Simulation summary

We ran r2SCAN with spin–orbit coupling on Th2TiN4 [Cmce] and found that its r2SCAN-calculated gap including spin-orbit effects is 0.51 eV.
We ran r2SCAN with spin–orbit coupling on KB3SeO7 [P21/c] and found that its r2SCAN-calculated gap including spin-orbit effects is 4.97 eV.
When Fr3Bi2Cl9 [P-3m1] is calculated with r2SCAN with spin–orbit coupling, the r2SCAN-calculated gap including spin-orbit effects is 2.34 eV.
We ran r2SCAN with spin–orbit coupling on C10H18F6N4Si [P21/c] and found that its r2SCAN-calculated gap including spin-orbit effects is 4.89 eV.
When Li3BaTcN3 [R-3] is calculated with r2SCAN with spin–orbit coupling, the r2SCAN-calculated gap including spin-orbit effects is 0.82 eV.
When KNaZnO2 [C2/c] is calculated with r2SCAN with spin–orbit coupling, the r2SCAN-calculated gap including spin-orbit effects is 2.39 eV.
We ran r2SCAN with spin–orbit coupling on BaZnH4 [I41/amd] and found that its r2SCAN-calculated gap including spin-orbit effects is 2.36 eV.
When ordered GeTe0.75Se0.25 [P2/c] is calculated with r2SCAN with spin–orbit coupling, the r2SCAN-calculated gap including spin-orbit effects is 0.30 eV.
When CoSeCl [P3m1] is calculated with r2SCAN with spin–orbit coupling, the r2SCAN-calculated gap including spin-orbit effects is 1.27 eV.
When RbSc(CO3)2 [C2/c] is calculated with r2SCAN with spin–orbit coupling, the r2SCAN-calculated gap including spin-orbit effects is 4.27 eV.
When C12H36AgBiI12N4 [P-1] is calculated with r2SCAN with spin–orbit coupling, the r2SCAN-calculated gap including spin-orbit effects is 1.61 eV.
When K2CeBr4Cl2 [C2/m] is calculated with r2SCAN with spin–orbit coupling, the r2SCAN-calculated gap including spin-orbit effects is 1.38 eV.
When Y3BiO7 [Cmcm] is calculated with r2SCAN with spin–orbit coupling, the r2SCAN-calculated gap including spin-orbit effects is 1.95 eV.
We ran r2SCAN with spin–orbit coupling on ordered InSe0.75S0.25 [Pmn21] and found that its r2SCAN-calculated gap including spin-orbit effects is 0.87 eV.
We ran r2SCAN with spin–orbit coupling on Sr3AgF7 [Cmcm] and found that its r2SCAN-calculated gap including spin-orbit effects is 2.82 eV.
When C4H21NO6 [P21/m] is calculated with r2SCAN with spin–orbit coupling, the r2SCAN-calculated gap including spin-orbit effects is 5.06 eV.
When RbNaInBr3 [P21/m] is calculated with r2SCAN with spin–orbit coupling, the r2SCAN-calculated gap including spin-orbit effects is 3.30 eV.
We ran r2SCAN with spin–orbit coupling on BaP4O11 [P21/c] and found that its r2SCAN-calculated gap including spin-orbit effects is 6.05 eV.
When KScSnBr6 [P-31c] is calculated with r2SCAN with spin–orbit coupling, the r2SCAN-calculated gap including spin-orbit effects is 2.80 eV.
We ran r2SCAN with spin–orbit coupling on K4SnAs2F14 [P-1] and found that its r2SCAN-calculated gap including spin-orbit effects is 5.38 eV.
When KMgP [P4/nmm] is calculated with r2SCAN with spin–orbit coupling, the r2SCAN-calculated gap including spin-orbit effects is 2.29 eV.
We ran r2SCAN with spin–orbit coupling on AgTaBr6 [C2/m] and found that its r2SCAN-calculated gap including spin-orbit effects is 0.99 eV.
When LiAs [P21/c] is calculated with r2SCAN with spin–orbit coupling, the r2SCAN-calculated gap including spin-orbit effects is 0.72 eV.
When NaSr2InCl6 [R3] is calculated with r2SCAN with spin–orbit coupling, the r2SCAN-calculated gap including spin-orbit effects is 3.83 eV.